DFT results

1. Ca3SbO (Pm-3m, #221), spin-orbit: if heavy: Eliashberg theory (on r2SCAN's linear response, with PBEsol's spin-orbit correction) coherence length without defects in r2SCAN, with any correction for spin-orbit coupling 1842 nm, product of λ and the phonons' mean square energy in r2SCAN, with any correction for spin-orbit coupling 196 meV²
2. Pt2Te3 (platinum telluride) (P6_3/mmc, #194), spin-orbit: if heavy: Eliashberg theory (on r2SCAN's linear response, with PBEsol's spin-orbit correction) coherence length without defects in r2SCAN, with any correction for spin-orbit coupling 139 nm, spread of the superconducting gap over the Fermi surface in r2SCAN, with any correction for spin-orbit coupling 33 %, product of λ and the phonons' mean square energy in r2SCAN, with any correction for spin-orbit coupling 83 meV²
3. Pt3Cu2ZnH2 (P4/mmm), spin-orbit: if heavy: Eliashberg theory (on r2SCAN's linear response, with PBEsol's spin-orbit correction) coherence length without defects in r2SCAN, with any correction for spin-orbit coupling 278 nm, spread of the superconducting gap over the Fermi surface in r2SCAN, with any correction for spin-orbit coupling 211 %, product of λ and the phonons' mean square energy in r2SCAN, with any correction for spin-orbit coupling 1628 meV²
4. CrSi2-type TaGe2, spin-orbit: if heavy: Eliashberg theory (on r2SCAN's linear response, with PBEsol's spin-orbit correction) coherence length without defects in r2SCAN, with any correction for spin-orbit coupling 170 nm, spread of the superconducting gap over the Fermi surface in r2SCAN, with any correction for spin-orbit coupling 25 %, product of λ and the phonons' mean square energy in r2SCAN, with any correction for spin-orbit coupling 192 meV²